{"formula": "Si(100)-(2×1), with one H on each dimer atom", "case": "C atom (in C10H10Ni; bonded to H and 2 C, and to Si of the surface; one of 2 alike) of reacted NiCp2 (inserted into a surface Si-Si bond), coverage 0.85 per nm²", "xc": "r2SCAN+rVV10", "remark": "other products may be lower", "bond length C-H [Å]": 1.10, "shortest bond length C-C [Å]": 1.52, "longest bond length C-C [Å]": 1.56, "bond length C-Si (to the surface) [Å]": 1.92, "height above the adsorbate-free surface's top heavy atom [Å]": 1.7}
{"formula": "loss of Cl⁻ from Se(SiH₃)Cl on gas-phase electron attachment to leave neutral Se(SiH₃)", "xc": "ωB97M-V//ωB97X-D3(BJ)", "remark": "not checked against measurements", "thermochemical threshold energy at 0 K [eV]": -1.06}
{"formula": "adlayer of MeCp on Hf/N-terminated HfN(100)", "case": "1.03 nm² cell", "xc": "RPBE//rev-vdW-DF2", "remark": "not checked against measurements; the program warned about an electronic state", "mean formation energy per adsorbate (2.9 per nm², against CH4(g) and H2(g)) [eV]": 6.85, "mean formation energy per adsorbate (3.9 per nm², against CH4(g) and H2(g)) [eV]": 7.12}
{"formula": "aqueous equilibrium [GaF5]²⁻ + F⁻ ⇌ [GaF6]³⁻", "xc": "ωB97M-V/SMD//B3LYP-D4 with no outer waters", "remark": "this method missed its lab check; the method's mean absolute error on like measurements is 8.1 log units", "log10 of the binding constant at 25 °C": 4.0, "standard Gibbs energy of reaction at 25 °C [kJ/mol]": -23.1}